DFT results

rev-vdW-DF2//r2SCAN+rVV10 gives the etch step (*O)3Si(OH) + HF(g) + HF(g) → (*O)2SiF(OH) + *OH + HF(g) (HF breaking the Si-O back bond, with a second HF as the proton's relay) on a-SiO2 surface, OH coverage 4.1 nm⁻² (at one SiO₄ unit with initial-state Si–O distances of 1.60, 1.63, 1.64 and 1.64 Å, lateral cell area 1.45 nm²) (remark: not checked against measurements; a better way to the gas may need less; one patch of a glass that a learned potential made; one site of one small amorphous model; the surface is metastable, as it has a lower form) a desorption energy of the gaseous product of 0.20 eV. rev-vdW-DF2//r2SCAN+rVV10 predicts that the etch step (*Si)SiI3 + I(g) → *Si• + SiI4(g) (I• breaking the last Si-Si back bond; once the site has reacted with 2 HI) on Si(100)-(2×1) surface with every surface dimer terminated by one H per atom (in-plane supercell area: 1.18 nm2) (remark: not checked against measurements; its electronic state is in doubt; other bonds change too) has a desorption energy of the gaseous product of 0.46 eV.